Computed values

Calculations on gold on a lattice site complexed with aluminum on a lattice site (AuSi–AlSi) in diamond cubic Si (space group Fd-3m) (charge 0, spin 1, about C3v symmetry, nucleus: Si with 4 Si at 2.34 to 2.36 Å, 3.91 Å from the atom with the most spin, mean of 6 alike) with PBEsol on HSE06 geometries (remark: the ground state is unsure; the isotropic part lacks core polarization) yield a ²⁹Si isotropic hyperfine coupling constant of -3.53 MHz and a b(²⁹Si) (A∥ = a + 2b) of -1.72 MHz.

With r2SCAN on HSE06 geometries, we obtain for interstitial Mo in 4H-SiC (space group P63mc) (4H polytype, charge +1, spin 1/2, about C3v symmetry, nucleus: Si with 4 C at 1.83 to 1.88 Å, 3.99 Å from the atom with the most spin, mean of 3 alike) (remark: the isotropic part lacks core polarization) a ²⁹Si isotropic hyperfine coupling constant of 3.46 MHz and a b(²⁹Si) (A∥ = a + 2b) of -0.31 MHz.

Calculations on titanium substituting for silicon complexed with phosphorus substituting for silicon (TiSi–PSi) in β-Si3N4 (charge -2, spin 1/2, about C1 symmetry, nucleus: Si with 4 N at 1.67 to 1.77 Å, 2.96 Å from the atom with the most spin) with DD-PBE0 on HSE06 geometries (remark: the isotropic part lacks core polarization) yield a ²⁹Si isotropic hyperfine coupling constant of -21.4 MHz and a b(²⁹Si) (A∥ = a + 2b) of -0.89 MHz.